{"formula": "Ge2 O6 Ti1", "sg": "C2, #5", "xc": "PBE0", "remark": "doubtful: it includes the strain energy of another functional's geometry", "mixing energy relative to GeO2 and TiO2 in the P3121 structure [meV/atom]": -2.955}